| Crystal | Symmetry | Theory | Remark | Mixing energy relative to CdSn5Te6 and CdSn5S6 in the C2/m structure [meV/atom] |
|---|---|---|---|---|
| CdSn5TeS5 | Cm | DFT-HSE06 | doubtful: it includes the strain energy of another functional's geometry | -3.399 |
| CdSn5Te2S4 | C2/m | DFT-HSE06 | doubtful: it includes the strain energy of another functional's geometry | 43.38 |